- Ru3CoNi2Al6 [P-3m1], neutral Al vacancy (next to 6 Al, 3 Co, 1 Ni and 4 Ru), 36-atom cell: GGA-PBEsol avg. 1NN radial relaxation around the defect (+ outward, − inward) -0.018 Å, maximum displacement of a host atom from its unrelaxed position 0.089 Å
- TaW3GeSi7 [Cm, #8], point defect Va_W^× (site 2 of 3), 36-atom cell: GGA-PBE avg. 1NN radial relaxation around the defect (+ outward, − inward) -0.070 Å, maximum displacement of a host atom from its unrelaxed position 0.105 Å
- Ti3NbAl2C2 [P3m1, #156], point defect Va_C^× (next to 6 Ti), 32-atom cell: GGA-PBEsol avg. 1NN radial relaxation around the defect (+ outward, − inward) 0.063 Å, maximum displacement of a host atom from its unrelaxed position 0.064 Å
- NbSe2 (niobium(IV) selenide) [P6_3/mmc, #194], point defect Va_Se^×, 24-atom cell: PBE+D3(BJ) avg. 1NN radial relaxation around the defect (+ outward, − inward) 0.186 Å, maximum displacement of a host atom from its unrelaxed position 0.378 Å
- Pb3CdSe2Te2 [R-3m], neutral Se-on-Pb antisite (next to 6 Se), 32-atom cell: GGA-PBEsol avg. 1NN radial relaxation around the defect (+ outward, − inward) -0.144 Å, maximum displacement of a host atom from its unrelaxed position 0.383 Å
- ordered Ga0.5Al0.5As [P1, #1], point defect Va_Ga^× (site 1 of 2), 32-atom cell: r²SCAN avg. 1NN radial relaxation around the defect (+ outward, − inward) -0.101 Å, maximum displacement of a host atom from its unrelaxed position 0.192 Å
- ordered Sb2Se0.5Te2.5 [P1, #1], point defect Va_Sb^× (site 3 of 4), 30-atom cell: PBE+D3(BJ) avg. 1NN radial relaxation around the defect (+ outward, − inward) -0.089 Å, maximum displacement of a host atom from its unrelaxed position 0.193 Å
- BaTiO3 (barium metatitanate) [Cmm2, #35], point defect Va_Ba^×, under +2.4% of biaxial strain in the (110) plane, 30-atom cell: GGA-PBE avg. 1NN radial relaxation around the defect (+ outward, − inward) 0.050 Å, maximum displacement of a host atom from its unrelaxed position 0.103 Å
- Co5Pd [Cm, #8], point defect Va_Co^× (site 4 of 5), 36-atom cell: GGA-PBEsol avg. 1NN radial relaxation around the defect (+ outward, − inward) -0.009 Å, maximum displacement of a host atom from its unrelaxed position 0.087 Å
- Li4Sr [P63/mmc], neutral Li vacancy (next to 12 Li), 30-atom cell: GGA-PBE avg. 1NN radial relaxation around the defect (+ outward, − inward) -0.080 Å, maximum displacement of a host atom from its unrelaxed position 0.317 Å
- CuIn5O8 [F-43m], neutral O vacancy (next to 4 In), 28-atom cell: GGA-PBE avg. 1NN radial relaxation around the defect (+ outward, − inward) -0.037 Å, maximum displacement of a host atom from its unrelaxed position 0.281 Å
- MgCdZnO3 [Cm], neutral Cd vacancy (site 1 of 2), 36-atom cell: GGA-PBE avg. 1NN radial relaxation around the defect (+ outward, − inward) 0.089 Å, maximum displacement of a host atom from its unrelaxed position 0.236 Å
- InGaAl2N4 [I-4, #82], point defect Va_Ga^×, 40-atom cell: r²SCAN avg. 1NN radial relaxation around the defect (+ outward, − inward) 0.275 Å, maximum displacement of a host atom from its unrelaxed position 0.277 Å
- cuprite-type aurous oxide, point defect Va_Au^×, 24-atom cell: r²SCAN (remark: doubtful) avg. 1NN radial relaxation around the defect (+ outward, − inward) -0.138 Å, maximum displacement of a host atom from its unrelaxed position 0.138 Å
- Au5Cd8 [I-43m], neutral Cd vacancy (11-fold site), 26-atom cell: GGA-PBE avg. 1NN radial relaxation around the defect (+ outward, − inward) -0.147 Å, maximum displacement of a host atom from its unrelaxed position 0.488 Å
- InGa5PAs5 [Cm, #8], point defect Va_Ga^× (site 3 of 5), 36-atom cell: GGA-PBE avg. 1NN radial relaxation around the defect (+ outward, − inward) -0.127 Å, maximum displacement of a host atom from its unrelaxed position 0.257 Å
- TiTaSi4 [Amm2, #38], point defect Ta_Si^× (site 3 of 4), 30-atom cell: GGA-PBEsol avg. 1NN radial relaxation around the defect (+ outward, − inward) 0.075 Å, maximum displacement of a host atom from its unrelaxed position 0.208 Å
- ordered Ge1.5Si1.5N4 [Pm, #6], point defect Va_Ge^× (site 1 of 3), 28-atom cell: GGA-PBEsol avg. 1NN radial relaxation around the defect (+ outward, − inward) 0.085 Å, maximum displacement of a host atom from its unrelaxed position 0.138 Å
- δ-AuSn [P63/mmc], neutral Sn vacancy, 32-atom cell: GGA-PBE avg. 1NN radial relaxation around the defect (+ outward, − inward) 0.040 Å, maximum displacement of a host atom from its unrelaxed position 0.127 Å
- ordered Al0.25Ga0.75P [P-43m, #215], point defect Va_P^×, 32-atom cell: GGA-PBEsol avg. 1NN radial relaxation around the defect (+ outward, − inward) -0.209 Å, maximum displacement of a host atom from its unrelaxed position 0.345 Å
- AgAl [P-6m2, #187], point defect Va_Ag^×, 36-atom cell: GGA-PBEsol avg. 1NN radial relaxation around the defect (+ outward, − inward) -0.057 Å, maximum displacement of a host atom from its unrelaxed position 0.088 Å
- PdAu2 [I4/mmm, #139], point defect Va_Pd^×, 27-atom cell: GGA-PBE avg. 1NN radial relaxation around the defect (+ outward, − inward) -0.037 Å, maximum displacement of a host atom from its unrelaxed position 0.066 Å
- ordered Zr0.5Ti0.5O2 [Pmma, #51], point defect Va_Ti^×, 48-atom cell: GGA-PBEsol avg. 1NN radial relaxation around the defect (+ outward, − inward) 0.258 Å, maximum displacement of a host atom from its unrelaxed position 0.491 Å
- ordered InP0.2As0.8 [Cm, #8], point defect Va_As^× (site 1 of 4), 30-atom cell: r²SCAN avg. 1NN radial relaxation around the defect (+ outward, − inward) -0.309 Å, maximum displacement of a host atom from its unrelaxed position 0.333 Å